Q: What does r²SCAN+U give for Ti2V4O9 in P-3c1?
A: The calculated bandgap is 0.99 eV.

Task: estimate the r²SCAN+U result for BaMo2O2(P2O7)2 in P2_1/c.
Answer: average phonon frequency of the Ba atoms 80 cm⁻¹, average phonon frequency of the Mo atoms 261 cm⁻¹, average phonon frequency of the P atoms 643 cm⁻¹ and average phonon frequency of the O atoms 510 cm⁻¹